Simulation summary

PBE gives PtSr [Cmcm, #63] an average volume per atom of 27.0 Å3/atom. r²SCAN predicts that InScSe₂ [R-3m, #166] has an average volume per atom of 25.5 Å3/atom. r2SCAN+rVV10 predicts that Ir₂CsSb₂ [I4/mmm, #139] has an average volume per atom of 27.3 Å3/atom. r²SCAN gives Cu₂LaB₂C [I4/mmm, #139] an average volume per atom of 12.6 Å3/atom. r²SCAN predicts that TiYKO₄ [Pnma, #62] has an average volume per atom of 15.7 Å3/atom. r²SCAN predicts that GaIrCa₂C₆ [Pmmm, #47] has an average volume per atom of 13.8 Å3/atom. r²SCAN gives CuNi₅Mg₂B [I4mm, #107] an average volume per atom of 11.3 Å3/atom. PBEsol predicts that RhTmSb [Pnma, #62] has an average volume per atom of 20.1 Å3/atom. r²SCAN predicts that Na6Li2Ti7O18 [C2221] has an average volume per atom of 11.4 Å3/atom. r²SCAN predicts that Al₆Mg₂CaO₁₂ [P-6, #174] has an average volume per atom of 8.8 Å3/atom. r²SCAN predicts that Ir₃CaP₂ [Imma, #74] has an average volume per atom of 15.9 Å3/atom. r²SCAN predicts that Th3Cu4Sn4 [Immm] has an average volume per atom of 22.0 Å3/atom.